{"compound": "Ba2ZrTaO6", "space_group": "P4/mmm", "system": "uniaxial strain ∥ [100]: -1%", "method": "MACE-MPA-0 (machine-learned potential)", "elastic strain energy [meV/atom]": 1.135, "uniaxial tensile stress (negative in compression) [GPa]": -2.503}
{"compound": "half-Heusler TiPtSn", "system": "+3% equibiaxial strain in (001), other strain components zero", "method": "PBEsol", "elastic strain energy [meV/atom]": 33.13, "direction-averaged in-plane stress σ_ip (positive for tension) [GPa]": 8.664}